Simulation summary

Calculations on MnS2 (Fd-3m) with LDA yield a magnetic moment of 0.89 μB/atom.
Calculations on Co2InAlO5 (P6_3/mmc) with PBE+U yield a magnetic moment of 0.00 μB/atom.
With LAK, we obtain for HfZr2CrN4 (P4mm) (remark: not the ground state) a magnetic moment of 0.39 μB/atom.
Experiment gives Ni (Fm-3m) a saturation moment per atom of 0.605 μB. Calculations on Ni (Fm-3m) with PBE yield a magnetic moment of 0.62 μB/atom.
Calculations on Ca3Mn2InO8 (Pmm2) with r2SCAN yield a magnetic moment of 0.50 μB/atom.
Calculations on BaPbRu2O6 (Imm2) with HSEsol yield a magnetic moment of 0.40 μB/atom.
Calculations on Gd3EuB24 (P4/mmm) with PBE+U yield a magnetic moment of 0.01 μB/atom.
Calculations on MnFe3 (P4/mmm) with AM05 yield a magnetic moment of 1.80 μB/atom.
With RPBE, we obtain for Ca2CuNiO6 (P4/mmm) a magnetic moment of 0.15 μB/atom.
With PBE, we obtain for MoCo (R-3m) a magnetic moment of 0.00 μB/atom.
Calculations on FeCoB2 (I-4m2) with LDA yield a magnetic moment of 0.38 μB/atom.
Calculations on Ba2MnFeO6 (P4/mmm) (-2.4% uniaxial strain along [100]) with PBEsol yield a magnetic moment of 0.68 μB/atom.
Calculations on WVS2Te2 (P3m1) with rVV10 yield a magnetic moment of 0.13 μB/atom.
Calculations on NiO (Fm-3m) (+1.6% biaxial strain in the (110) plane, other dimensions held) with PBE (remark: not the ground state) yield a magnetic moment of 0.93 μB/atom.
Calculations on Pr3AlC (Pm-3m) with PBE yield a magnetic moment of 1.23 μB/atom.
Calculations on YFe4As2 (P42/mnm) with PBE yield a magnetic moment of 1.03 μB/atom.
Calculations on tetragonal PbVO3 (spins alternating (001) planes) with PBE+D3(BJ) yield a magnetic moment of 0.00 μB/atom.
With r2SCAN, we obtain for ilmenite-type MnGeO3 (R-3) a magnetic moment of 0.00 μB/atom.
Calculations on Hf2VN3 (P2_1/m) (spins ferromagnetic) with HSEsol yield a magnetic moment of 0.36 μB/atom.
With LDA, we obtain for SrTiI2 (P-3m1) (on the lattice of SrZrI2) a magnetic moment of 0.06 μB/atom.
Calculations on Mn2FeNi (P2/m) (+0.8% biaxial strain in the (001) plane) with r2SCAN yield a magnetic moment of 2.78 μB/atom.
Calculations on an atomically thin sheet of Cr3CoS4Br4 (+1.2% uniaxial strain along a shortest lattice vector) with PBE+U yield a magnetic moment of 0.92 μB/atom.
Calculations on TiV3O8 (Cm) (-3.6% biaxial strain in the (001) plane) with WC yield a magnetic moment of 0.25 μB/atom.
Measurements on CoFe (Pm-3m) find a saturation moment per atom of 2.5 μB (ordered CsCl type, 298 K, atomically ordered, approximate value). With WC+SOC, we obtain for B2 CoFe (Pm-3m) a magnetic moment of 2.25 μB/atom.